According to r2SCAN ΔSCF on r2SCAN+rVV10 geometries, a surface As atom (bonded to 3 Ga, and to Ga of the adsorbate; 0.2 Å below the adsorbate-free surface's top heavy atom) beside reacted GaMe3 (split into C2H6Ga (on As) and CH3 (on Ga)) on clean (110)-oriented GaAs surface (surface coverage 0.74 nm⁻²) (remark: its lab check passed, but had no case like this; other products may be lower) has a core-level As 3d5/2 binding-energy shift (relative to the substrate's own line) of 0.18 eV, an initial-state part of the As 3d5/2 shift (relative to the substrate's own line) of -0.03 eV and a final-state (screening) part of the As 3d5/2 shift (relative to the substrate's own line) of 0.21 eV. At the HSE06 ΔSCF on r2SCAN+rVV10 geometries level, an As atom (bonded to 3 N) of gaseous tris(dimethylamino)arsine (As(NMe2)3) (free molecule) (remark: its lab check passed, but lacked some of these elements) shows a core-level As 3d5/2 binding-energy shift (relative to As bonded to 3 H in gaseous AsH3) of -0.73 eV.